Calculated properties

the interface between Lu$_3$Ta and a-HfO$_2$ was studied in r2SCAN (remark: a learned potential made the glass; this method failed a lab check: effective work function on HfO₂), where its WF_eff equals 3.38 eV.
Within r2SCAN, the interface between HfMo and a-Al$_2$O$_3$ (remark: a learned potential made the glass; this method failed a lab check: effective work function on HfO₂) is found to have a WF_eff of 3.77 eV.
Within r2SCAN, the interface between Zr$_3$Nb and a-Al$_2$O$_3$ (remark: a learned potential made the glass; this method failed a lab check: effective work function on HfO₂) is found to have a WF_eff of 3.67 eV.
Within r2SCAN, the interface between Rh and a-HfSiO$_4$ (remark: a learned potential made the glass; this method failed a lab check: effective work function on HfO₂) is found to have a WF_eff of 5.09 eV.